Calculated properties

Sc₈C₃Se₂ (C2/m); DFT-r2SCAN; resistivity × MFP, worst axis: 28.5 ×10⁻¹⁶ Ω m²; transport spin polarisation: 11 %
Sc3Mg3Pd2Pt (P-62m); DFT-r2SCAN; elastic tensor component C11: 118 GPa; elastic tensor component C12: 78.3 GPa; elastic tensor component C13: 78.6 GPa; elastic tensor component C33: 111 GPa; elastic tensor component C44: 30.9 GPa
SrScCmO₄ (Cmc2₁); DFT-r2SCAN; electron effective mass along the a axis: 0.87 m0; effective mass of electrons along the crystallographic c axis: 1.1 m0; effective mass of electrons along the crystallographic b axis: 1.7 m0
Li₆NBr₃ (Ibca); DFT-r2SCAN; shear modulus μ: 13.9 GPa; Young modulus: 35.4 GPa; transverse contraction ratio: 0.27; ρ: 2.65 g/cm³; B: 25.6 GPa; AU: 0.25
Y₃CoAl₃Ge₂ (P6̄2m); DFT-r2SCAN (remark: metallic, and in good metals electrons carry most of the heat); Pugh's ratio B/G: 1.30; longitudinal sound velocity: 6.08 km s⁻¹; sound velocity vT (shear mode): 3.75 km s⁻¹; vm: 4.13 km s⁻¹; ΘD: 460 K; glass limit of κ_lat: 1.1 W/m-K
Sr5Bi2OS (P4/mmm); r2SCAN+rVV10; calculated direct gap Eg,dir with spin-orbit coupling included: 0.68 eV
ordered V₂In₀.₅Al₀.₅ (P4/mmm); DFT-r2SCAN; resistivity × MFP, worst axis: 117 ×10⁻¹⁶ Ω m²
Rb₂SOF₄ (Cmcm); DFT-r2SCAN (remark: elastically unstable); ρ: 3.51 g/cm³